amorphous InGaZnO4 of low density (4.75 g/cm³), O atom (bonded to 1 Ga and 2 Zn; 3.34 Å from the defect) at an O vacancy holding two H (charge +2; as one H on metal and a hydroxyl; the missing O was bonded to 1 In and 3 Zn; nearest metals Zn at 1.9 Å, In at 1.9 Å, Zn at 2.0 Å, Zn at 3.1 Å and Zn at 3.2 Å); r2SCAN (remark: such values missed their lab check; a learned potential made the glass); ¹⁷O C_Q 4.78 MHz; η_Q 0.51